DFT results

- interstitial H near the Si(001)/HfO2 interface, 7.9 Å into the Si from interface 2, the lower (001) face of Si against HfO2, bonded to 2 Si at charge +1, bonded to 1 Si at charge -1: TASK (remark: one site in one model; a metastable level in HSE06; its depth differs with its charge; the same calculation in HSE06 missed its lab check) thermodynamic transition level ε(+1/0) relative to the Si valence band maximum 0.67 eV
- the reaction MoO2Cl2* → MoOCl2* + O* on Mo(321): harmonic transition-state theory on optB88-vdW//rev-vdW-DF2 (remark: the same calculation in rev-vdW-DF2 missed its lab check on barriers; it probably has a faster way to split) log10 of the forward rate constant in s⁻¹ at 200 °C 10.2, log10 of the forward rate constant in s⁻¹ at 300 °C 10.7, log10 of the forward rate constant in s⁻¹ at 400 °C 11.1, log10 of the reverse reaction rate per site in s⁻¹ at unit coverages and 300 °C 7.4, log10 γ at 300 °C, γ = reaction probability per gas-surface collision 0.0